Simulation summary

We ran hybrid DFT (HSE06) on C on O's site next to Hf on Si's site in α-quartz SiO2 (P3221) (in its lowest form at each charge) (remark: the pair may not be bound; the supercell may bias an open shell's anisotropy; not checked against measurements) and found that its formation energy change ΔE_form of the defect in charge state 0 for a -1.5% hydrostatic change in cell volume is 101 meV, its formation energy change ΔE_form of the defect in charge state 0 for a +1.5% hydrostatic change in cell volume is -96 meV, its change in defect formation energy at -2% biaxial strain in the (001) plane for charge state 0 is 264 meV, its change in defect formation energy at +2% biaxial strain in the (001) plane for charge state 0 is -236 meV, its formation enthalpy change of the defect in charge state 0 with uniaxial loading along [100] to -1% strain, preferred orientation is -12 meV and its formation enthalpy change of the defect in charge state 0 with uniaxial loading along [100] to +1% strain, preferred orientation is -108 meV.